First-principles data

1. TaNaO₃ in R3c: DFT (r2SCAN) (remark: doubtful: two programs disagree under PBEsol) mean distance to the nearest neighbour 2.027 Å
2. HfMgAs₂(11-20) surface in R-3m, film thickness 9.5 Å: r2SCAN+D3(BJ) work function 4.47 eV
3. CdI2-type SiS2 in P-3m1, Ir substituting for Si, 1 in 9: r2SCAN+D3(BJ) (remark: doubtful) lattice constant c 5.732 Å, change in volume per atom -0.059 %
4. InCuPt₂ in P4/mmm: SCAN density of states within about 0.4 eV of the Fermi level 0.264 states/eV per atom